Computed values

CuGeO3 (P21/c) / derived from displacements and Berry phases for the dielectric response (r2SCAN+U) / lowest polar transverse optical phonon frequency ω_TO: 107 cm-1
Mg2MnF6 (P-31m) / derived from displacements and Berry phases for the dielectric response (r2SCAN+U) / lowest polar transverse optical phonon frequency ω_TO: 144 cm-1
Sr3Fe2O5 (Immm) / derived from displacements and Berry phases for the dielectric response (r2SCAN) / lowest polar transverse optical phonon frequency ω_TO: 105 cm-1
Sr2MnHfO6 (I4/m) / derived from displacements and Berry phases for the dielectric response (r2SCAN) / lowest polar transverse optical phonon frequency ω_TO: 137 cm-1
CdNpO4 (C2/m) / derived from displacements and Berry phases for the dielectric response (r2SCAN) / lowest polar transverse optical phonon frequency ω_TO: 72 cm-1
CuB4O7 (Cmcm) / derived from displacements and Berry phases for the dielectric response (r2SCAN+U) / lowest polar transverse optical phonon frequency ω_TO: 171 cm-1
Ba2V3O9 (P21) / derived from displacements and Berry phases for the dielectric response (r2SCAN+U) / lowest polar transverse optical phonon frequency ω_TO: 45 cm-1
crednerite CuMnO2 / derived from displacements and Berry phases for the dielectric response (r2SCAN+U) / lowest polar transverse optical phonon frequency ω_TO: 273 cm-1
YMoO3 (Pnma) / derived from displacements and Berry phases for the dielectric response (r2SCAN+U) / lowest polar transverse optical phonon frequency ω_TO: 106 cm-1
CuMg2V2O8 (P21/c) / derived from displacements and Berry phases for the dielectric response (r2SCAN+U) / lowest polar transverse optical phonon frequency ω_TO: 130 cm-1
Li2NiMn(PO4)2 (Pmc21) / derived from displacements and Berry phases for the dielectric response (r2SCAN+U) / lowest polar transverse optical phonon frequency ω_TO: 143 cm-1
CuCo2SiO5 (C2/m) / derived from displacements and Berry phases for the dielectric response (r2SCAN+U) / lowest polar transverse optical phonon frequency ω_TO: 85 cm-1
Ba2Mn(OH)6 (P21/c) / derived from displacements and Berry phases for the dielectric response (r2SCAN+U) / lowest polar transverse optical phonon frequency ω_TO: 73 cm-1
MnPdO4 (P21/c) / derived from displacements and Berry phases for the dielectric response (r2SCAN) / lowest polar transverse optical phonon frequency ω_TO: 199 cm-1
Li5MnF8 (Cmmm) / derived from displacements and Berry phases for the dielectric response (r2SCAN+U) / lowest polar transverse optical phonon frequency ω_TO: 161 cm-1
α-MnMoO4 (C2/m) / derived from displacements and Berry phases for the dielectric response (r2SCAN+U) / lowest polar transverse optical phonon frequency ω_TO: 153 cm-1